transition-state theory on rev-vdW-DF2//r²SCAN+rVV10 (no better than guessing on published processes) run on TiN(111), with a full layer of F in the places of the next N versus amorphous SiO2 with 4.1 OH per nm², initial uptake of tricarbonyl(trimethylenemethane)ruthenium with no inhibitor, precursor at 10 Pa (remark: this method missed its lab check on sticking probabilities; first steps on ideal surfaces, not a film's selectivity; one patch of a glass that a learned potential made; the limits are for a further step that takes 1 s or no time; the reference surface relaxed to a lower form; the slab has a lower form; this approach missed its lab check on selectivity; uptake on F-covered TiN may be too high) finished: lower limit of log10 of the uptake rate on F-covered TiN over that on SiO2 (250 °C) = -11.1, lower limit of log10 of the uptake rate on F-covered TiN over that on SiO2 (350 °C) = -8.9, upper limit of log10 of the uptake rate on F-covered TiN over that on SiO2 (250 °C) = -8.7, upper limit of log10 of the uptake rate on F-covered TiN over that on SiO2 (350 °C) = -4.8